Calculated properties

Q: What does r2SCAN+D3(BJ)-ATM give for trigonal YCsS<sub>2</sub>O<sub>8</sub> in P-3m1?
A: The lowest optical phonon at the zone centre (negative if imaginary) is -64.06 cm⁻¹, the mean electronic relative permittivity is 2.340, the long-wavelength refractive index (mean over directions) is 1.530 and the birefringence (extraordinary less ordinary index) is -0.016.

Q: What does PBEsol give for cubic Hf<sub>4</sub>CF<sub>3</sub> in Pm-3m?
A: The lowest optical phonon at the zone centre (negative if imaginary) is -239.9 cm⁻¹.